Simulation summary

compound  symmetry  case  method  interatomic separation r(Mo-C) for the 4 C atoms closest to Mo [Å]  k<sub>stretch</sub>(Mo–C) for the 4 nearest C atoms [eV/Å²]
3C-SiC  F-43m, no. 216  Mo dopant on a Si site, uncharged, 2 unpaired e⁻  DFT-r2SCAN  2.03  11.8